formula, symmetry, case, method, remark, result
gaseous Sc(OH)⁺, -, "doublet, cation of: hydroxoscandium", ωB97X-D3(BJ), -, Sc partial atomic charge (Hirshfeld) 1.19 e; Hirshfeld partial charge of the OH fragment -0.19 e; Hirshfeld spin density on Sc 1.00; Hirshfeld fragment spin population ρ_spin of the hydroxo ligand 0.00
α-quartz SiO2(0001) with a geminal silanol density of 9.7 × 10^14 OH/cm², -, "etch step (*O)2SiF2 + HF(g) + H2O(g) → (*O)SiF3 + *OH + H2O(g) (HF breaking the Si-O back bond, with H2O as the proton's relay), in-plane supercell area: 1.44 nm2", HSE06-D3(BJ)//r2SCAN+rVV10, r2SCAN+rVV10 missed its lab check on barriers; a higher saddle may lie on the way; a lower path may exist; the saddle covers only a later part of the step, "activation energy Ea, referenced to the adsorbed state 1.33 eV; apparent activation barrier relative to the separated reactants 0.03 eV"
"InCl3 + SiH2Cl2 → In(SiHCl2)Cl2 + HCl (silylation, gas phase)", -, -, ωB97M-V//ωB97X-D3(BJ), not checked against measurements, heat of reaction ΔH at 298 K 68.6 kJ/mol; ΔG of reaction at 100 °C and 1 bar 70.2 kJ/mol; ΔG of reaction at 200 °C and 1 bar 71.4 kJ/mol; ΔG of reaction at 300 °C and 1 bar 72.5 kJ/mol; ΔG of reaction at 400 °C and 1 bar 73.7 kJ/mol
"Si0.5Ge0.5(100)-(2×1), with one H on each dimer atom", -, "etch step (*Ge)SiF3 + HF(g) → *GeH + SiF4(g) (HF breaking the last Si-Ge back bond; once the site has reacted with 2 HF), starting geometry around one Si atom: Si-F bonds of 1.58, 1.59 and 1.59 Å, Si-Ge bond of 2.37 Å, in a cell of 1.22 nm²", rev-vdW-DF2//r2SCAN+rVV10, r2SCAN+rVV10 missed its lab check on barriers; one random arrangement of the alloy, "activation energy Ea, referenced to the adsorbed state 1.41 eV; apparent activation barrier relative to the separated reactants 1.18 eV; Ea,rev (from the adsorbed products) 2.60 eV"
gaseous Al(nBu)Cl2⁺, -, "doublet, cation of: butyldichloroaluminium", ωB97X-D3(BJ), -, Al partial atomic charge (Hirshfeld) 0.56 e; Hirshfeld charge on the butyl ligand 0.65 e; net charge on each Cl atom from Hirshfeld population analysis -0.11 e; Hirshfeld spin density on Al 0.14; Hirshfeld spin population on the butyl ligand 0.77; Hirshfeld atomic spin population of each Cl 0.05
ZnInGaO4, R3m, "erbium incorporated on the gallium sublattice, ordered cell, neutral defect", r²SCAN, -, distance between Er and its 3 nearest O neighbours 2.10 angstrom; Er–O bond-stretching stiffness for each of the 3 O atoms closest to Er 11.0 eV/Å²; Er–O distance (4th nearest O atom) 2.16 angstrom; Er–O stretching force constant for the 4th nearest O atom 6.5 eV/Å²; Er–O distance (5th nearest O atom) 2.18 angstrom; Er–O stretching force constant for the 5th nearest O atom 6.3 eV/Å²
α-Al2O3, R-3c, "interstitial Au, with the pure elements as reservoirs", HSE06, a lower state may be missing; not checked against measurements, formation energy E_f of the defect with charge -1 for a Fermi level at the top of the valence band 18.52 eV
Al(CH3)2I(ads) → Al(CH3)2(ads) + I(ads) on Al-terminated Al3Ta(110), -, -, r2SCAN+rVV10//rev-vdW-DF2, the same calculation in rev-vdW-DF2 missed its lab check; the top lies below the separated reactants or products, "Ea from the adsorbed reactant 0.28 eV; transition-state level on the energy profile, with the gas-phase reactant as zero -1.50 eV"
aluminum- and antimony-doped TiO2 anatase (2 Al and 2 Sb in place of titanium in 8 formula units), -, "stress-free C2/m cell, most stable atomic arrangement found, axes from the ideal anatase unit cell (a ≤ b)", r2SCAN+rVV10, not checked against measurements, lattice parameter along the a axis 3.751 angstrom; b-axis lattice constant 3.788 angstrom; c-axis length 9.584 angstrom; V/Z 34.04 Å³; greatest deviation of any interaxial angle from 90° 0.2 °
Si-I, -, "fluorine–gold complex (F_i–Au_Si), charge 0, spin 1, about Cs symmetry, nucleus: Au with 5 Si at 2.41 to 2.96 Å and 1 F at 2.50 Å, part of the defect, 2.41 Å from the atom with the most spin", DD-PBE0 on HSE06 geometries, "transition-metal guests' couplings missed their lab check; the ground state is unsure; the orbital term is left out, and may be large", ¹⁹⁷Au isotropic hyperfine coupling constant -52.2 MHz; dipolar part T of the ¹⁹⁷Au hyperfine coupling (A∥ = a_iso + 2T) -7.49 MHz
the gas-phase reaction Al(N(CH3)2)3 → Al(CH3NCH2)(N(CH3)2)2 + H, -, -, a collision-limit estimate on PBE0-D3(BJ) with Lindemann falloff, not checked against measurements, "log k upper limit (base 10, k in s⁻¹) at 300 °C and 100 Pa N2 -15.0"
MoCp(CO)2(NO) adsorbed on Mo(111), -, -, detailed balance with unit sticking on rev-vdW-DF2, this method missed its lab check on binding energies, common logarithm of the desorption rate coefficient k_des in s⁻¹ at 200 °C -38.6; common logarithm of the desorption rate coefficient k_des in s⁻¹ at 300 °C -28.3; common logarithm of the desorption rate coefficient k_des in s⁻¹ at 400 °C -21.1
gas-phase reaction ZnH(NEtMe) → Zn + HNEtMe, -, -, r2SCAN-D4//PBE0-D3(BJ), not checked against measurements, "heat of reaction at 298 K (ΔH, negative if exothermic) 20.6 kJ/mol"
polar Pca2₁ phase of HfO2 with 18.8 cat.% Er and compensating vacancies on 4.69% of O sites, -, "at zero stress, single quasirandom Hf26Er6O61 supercell without domain walls, tensor axes: 1 long axis, 3 along P (P = 0 in fluorite)", HSE06, not checked against measurements; the polar phase is strongly distorted, piezoelectric stress coefficient e31 0.37 C/m2; piezoelectric stress coefficient e32 -0.07 C/m2; piezoelectric stress coefficient e15 0.24 C/m2; piezoelectric stress coefficient e24 0.63 C/m2
gas-phase dissociative ionization e⁻ + MoCp(OH)2 → MoCp(OH)⁺ + OH + 2 e⁻, -, -, r2SCAN-D4//ωB97X-D3(BJ), not checked against measurements; a ground state's spin is unsure, thermochemical threshold at 0 K 9.78 eV
Pd6/Ta(110), -, energetically preferred flat adsorption geometry, r2SCAN+rVV10, -, shortest Pd-Pd bond length in the cluster 2.87 angstrom; d_min to surface Ta 2.57 angstrom; Q_Bader of the cluster -3.95 e; net spin magnetisation of the cluster by Hirshfeld partitioning 0.0 μ_B; cluster adhesion energy referenced to the unrelaxed gas-phase cluster in its supported shape (positive means bound) 24.71 eV
CH2NH on the Ru/Si-terminated CsCl-type RuSi(110) surface, -, -, detailed balance with unit sticking on optB88-vdW//rev-vdW-DF2, the same calculation in rev-vdW-DF2 missed its lab check on binding energies, common logarithm of the desorption rate coefficient k_des in s⁻¹ at 200 °C 6.2; common logarithm of the desorption rate coefficient k_des in s⁻¹ at 300 °C 8.2; common logarithm of the desorption rate coefficient k_des in s⁻¹ at 400 °C 9.6
"the gas-phase dissociative electron attachment e⁻ + Mo(C4H6)(CO)3 → Mo(CO)3⁻ + 1,3-C4H6", -, ligand: butadiene, B2GP-PLYP-D3(BJ)//ωB97X-D3(BJ), not checked against measurements, thermochemical threshold at 0 K 1.12 eV
the gas-phase reaction AlMe3(SMe2) → AlMe3 + Me2S, -, -, PBE0-D3(BJ), -, length of the Al-S bond to the dissociating ligand before dissociation 2.493 angstrom; summed Wiberg-Mayer bond order to the departing ligand 0.45; relaxed stretching force constant of the bond being broken 58 N/m; Bader fragment charge of the leaving ligand before dissociation 0.02 e; non-ZPE-corrected dissociation energy to fragments in their unrelaxed geometries 98 kJ/mol
Sc + Hg system (two neutral atoms in free space), -, "lowest state identified, negative values mean the mercury end is negative", scalar-relativistic r2SCAN, -, dipole moment with the atoms 0.3 Å apart 0.07 D; dipole moment with the atoms 0.35 Å apart 2.52 D; dipole moment with the atoms 0.4 Å apart 0.04 D; dipole moment with the atoms 0.45 Å apart -2.01 D; dipole moment with the atoms 0.5 Å apart -1.95 D; dipole moment with the atoms 0.6 Å apart -4.13 D
perovskite BaSnO3, -, "(110) film at -2% biaxial strain, space group Cmmm", r2SCAN+rVV10, not checked against measurements; functionals give different space groups, Sn-site ECoN 6; maximum Sn displacement from the ideal position 0.00 angstrom; maximum O displacement from the ideal position 0.00 angstrom
amorphous In-Ga-Zn-O (In:Ga:Zn = 1:3:6), -, "O atom (bonded to 1 Ga and 3 Zn; 3.06 Å from the defect) at interstitial H (charge -1; as a hydroxyl; nearest metals Zn at 2.5 Å, Ga at 2.5 Å, In at 2.6 Å, Zn at 2.6 Å and Zn at 2.9 Å)", HSE06 on r2SCAN geometries, "such values missed their lab check; a learned potential made the glass; metals trap two of the electrons, and in HSE06 such forms are almost never as stable as charge +1; includes a lasting rearrangement of the glass; the sign means little, as η is near 1", ¹⁷O quadrupole coupling C_Q (eQV_zz/h) -2.41 MHz
Langmuir–Hinshelwood reaction of Ir(acac)2 with atomic oxygen to give Ir(CH3C(O)CC(CH3)O)(acac)* and OH* on the Ir(111) facet, -, acac: acetylacetonate, optB88-vdW//rev-vdW-DF2, this method puts whole depositions too far uphill, energy of reaction with all species adsorbed separately -0.29 eV
"TiSi2 (Strukturbericht C54), (011) twin boundary, Cl on Si site", -, "most stable site, one solute atom per 1.13 nm², with a the shortest axis and c the longest", r²SCAN, -, nearest Ti neighbour distance from the Cl solute 2.49 angstrom; nearest Si neighbour distance from the Cl solute 2.84 angstrom; atoms-in-molecules (AIM) charge of the Cl solute atom -0.81 e; site volume of the Cl solute from Voronoi tessellation 16.1 Å³